DFT results

monoclinic HfO2 in P21/c, P on O's site, on the O site with 4 Hf neighbours at a mean 2.20 Å, net spin 0 μB at charge +3 and 1 μB at charge +2, in a metastable form at charge +2 / HISS (remark: it has rearranged away from the named sites; one charge is never the lowest (negative U); such values missed their lab check) / vertical emission energy if radiative (electron capture at charge +3): 0.28 eV / vertical photoionization energy (electron release from charge +2): 2.68 eV